Computed values

GaN (10-10) slab, F-capped at every top Ga and H-capped at every top N, with 4.1 HF/nm² adsorbed, 0.99 nm² surface cell / r2SCAN+rVV10 (remark: a rebuilt layer, which a real surface needn't reach) / number of broken back bonds in the cell 5
monoclinic HfO2 (P21/c), pair made of a strontium substitutional on hafnium and a fluorine substitutional on oxygen, charge 0, spin 1/2, on the O site with 3 Hf at a mean 2.08 Å, about C1 symmetry, nucleus: Hf with 7 O at 1.97 to 2.32 Å, 2.1 Å from the atom with the most spin / HSE06 hybrid DFT (remark: this charge is never the stable one; the isotropic part lacks core polarization) / isotropic ¹⁷⁷Hf hyperfine coupling a -23.4 MHz / axial ¹⁷⁷Hf hyperfine coupling b (A∥ = a + 2b) -1.10 MHz
m-ZrO2, nitrogen interstitial, M_tot = 0 μ_B at q = +1, M_tot = 1 μ_B at q = 0, metastable state at q = +1 / HSE06 + one-dimensional multiphonon theory (remark: a lower electronic state was found; one charge is never the lowest (negative U); the carrier changes its orbital on the way; one vibration describes it poorly; the host also self-traps holes; such values missed their lab check badly, and real capture can be far faster) / direct multiphonon capture cross-section at 300 K (hole capture at charge 0) 3.7e-18 cm² / direct multiphonon capture cross-section at 150 K (hole capture at charge 0) 3.1e-18 cm² / direct multiphonon capture cross-section at 450 K (hole capture at charge 0) 4.9e-18 cm² / direct multiphonon capture coefficient at 300 K (hole capture at charge 0) 2.4e-11 cm³/s / activation energy of the capture cross-section near 300 K (hole capture at charge 0) 0.01 eV
θ-Al2O3 (C2/m), pair made of a magnesium substitutional on aluminum and a fluorine substitutional on oxygen, q = +1, S = 1/2, O site (3 Al neighbors, d_avg = 1.83 Å) and Al site (6 O neighbors, d_avg = 1.93 Å), point group ~C1 / HSE06 hybrid DFT (remark: HSE06, which gave the structure, may spread the hole too far) / net spin on all the Al atoms -0.01 electrons / net spin on all the F atoms 0.00 electrons / net spin on all the Mg atoms 0.00 electrons / net spin on all the O atoms 1.02 electrons
β-Ga2O3 (C2/m), Li on Ga's site next to S on O's site, charge -2, on the O site with 3 Ga at 1.84 to 1.94 Å and the Ga site with 4 O at 1.84 to 1.87 Å, atom: Ga with 5 O at 1.95 to 2.13 Å and 1 S at 2.24 Å, 2.2 Å from the defect / HSE06 ΔSCF on r2SCAN geometries (remark: such values missed their lab check, which had only other elements) / core-level Ga 2p binding-energy shift (relative to the same site in the perfect crystal) -0.78 eV / core-level Ga 2p binding-energy shift (relative to the mean over Ga's sites in the perfect crystal) -0.82 eV
gaseous V(NCO)4, name: tetrakis(isocyanato)vanadium / r2SCAN-D4//ωB97X-D3(BJ) (remark: not checked against measurements) / vertical ionization energy 8.18 eV / adiabatic ionization energy 7.99 eV / vertical electron affinity 3.09 eV / adiabatic electron affinity 3.58 eV / anion vertical detachment energy 4.10 eV
Ti atom at the coherent Ir/Ru interface with Ir(111) ∥ Ru(0001), substituted for Ir at a distance of 3.3 Å from the interface, solute areal density 1/(0.77 nm²), lattice-matched with 1:1 surface cells at a relative rotation of 0°, Ru lattice strained 0.5% and 0.5% / r2SCAN meta-GGA (remark: not checked against measurements; an idealized interface, with no sites tried inside the Ru) / segregation energy from a substitutional site in bulk Ir (negative if bound) 0.16 eV
ordered Hf0.5Zr0.5O2 (P21), erbium substitutional on hafnium, ordered compound, μi set to the pure elements / HSE06 hybrid DFT (remark: a hybrid suits this metal reservoir poorly; the guest's 4f shell is frozen; not checked against measurements) / formation energy with Fermi level in mid gap 0.81 eV / most stable charge with Fermi level in mid gap -1 e / formation energy with Fermi level at valence band top (charge +1) 2.06 eV / formation energy with Fermi level at valence band top (charge -1) 3.68 eV
Ta2AlC (P63/mmc), Bi on Ta's site / RPBE on r2SCAN geometries (remark: not checked against measurements) / solution energy (against bulk Bi and bulk Ta) 5.01 eV
pristine Ir(111), F atom (bonded to Ta; 3.1 Å above the adsorbate-free surface's top heavy atom; one of 2 alike) of intact adsorbed TaF5, adsorbate coverage of 0.98 per nm² / RPBE ΔSCF on r2SCAN+rVV10 geometries (remark: not checked against measurements) / core-level F 1s binding-energy shift (relative to F bonded to Ta in gaseous TaF5, a mean over 5 such atoms, after adding the adsorbate-free surface's work function) -3.11 eV
In-Zn-O in the amorphous phase (In:Zn at. ratio 2:1), In atom (with a share of the trapped electrons; neighbours O at 2.14, 2.23 and 2.45 Å; H at 1.97 Å; nearest metal In at 3.24 Å; 1.52 Å from the defect) at an O vacancy with one H 3.1 Å away (charge -1; as H on metal; the missing O was bonded to 3 In; the metals nearest to the vacant site are In at 1.5 Å, In at 2.1 Å, In at 2.4 Å, Zn at 2.4 Å and In at 3.6 Å) / r2SCAN meta-GGA (remark: not checked against measurements; a learned potential made the glass; it may ionize in a larger cell; metals trap two of the electrons, and in HSE06 such forms are almost never as stable as charge +1; includes a lasting rearrangement of the glass; without the cell's charged background, about 0.2 eV higher per unit of positive charge; with the core hole its sign may differ) / initial-state In 1s binding-energy shift (relative to its element's mean in the defect-free film) 0.50 eV / initial-state In 1s binding-energy shift (relative to the same atom without the defect) 0.25 eV
thermal ALD of Ru on Ru(10-15) from Ru(cymene)(chd), then O3, doses: 10 Pa for 2 s then 100 Pa for 10 s, with 5 s purges, chd: 1,3-cyclohexadiene, cymene: p-cymene / a mean-field microkinetic model on r2SCAN+rVV10//rev-vdW-DF2 (worse than guessing on published processes) (remark: this model missed its lab check; every site acts as a step edge in the model; the precursor already loosens a ligand as it lands; the model has no sink for the precursor's carbon, so any that stays limits growth; saturation is unsure, as dense layers rebuild the surface; no growth of Ru, with solid RuO2 favoured; that may be false, as this functional puts deposition too far uphill) / net Ru growth per cycle (100 °C) 0.00 atoms/nm² / net Ru growth per cycle (200 °C) 0.00 atoms/nm² / net Ru growth per cycle (300 °C) 0.088 atoms/nm²